Simulation summary

Q: What does MACE-MPA-0 (machine-learned potential) give for MgCoPtIn (P4/mmm) (1 + 1 superlattice)?
A: The arithmetic mean of the Voigt and Reuss shear moduli is 37.37 GPa, the E_VRH is 101.3 GPa, the elastic stiffness constant C11 is 196.7 GPa, the elastic stiffness constant C12 is 50.39 GPa, the elastic stiffness constant C13 is 112.7 GPa and the elastic stiffness constant C33 is 118.5 GPa.

Task: estimate the HSE06 result for B4 magnesium sulfide.
Answer: calculated band-gap energy 4.54 eV

Task: estimate the EAM (force field) result for Cu2NiCo (#44).
Answer: mean atomic volume 11.5 Å3/atom

Task: estimate the r2SCAN result for PtFe3 (#59) (remark: doubtful: it includes the strain energy of another functional's geometry).
Answer: enthalpy of formation 0.04 eV atom⁻¹